First-principles data

Cd2Zn2SnGe3O12 (space group R3) by DFT (PBE) => CdZnSn2O6–CdZnGe2O6 mixing energy (R3 endmembers as reference) 11.56 meV/atom